First-principles data

| Formula | Symmetry | Case | Theory | Cleaving energy [J/m2] |
|---|---|---|---|---|
| Bi3Sb3S2Te7 | P1 | sheet, 2 layers | r2SCAN+D3(BJ) | 0.31 |
| ThOI₂ | R3m | 2D sheet, 4 layers thick | r2SCAN+D3(BJ)-ATM | 0.21 |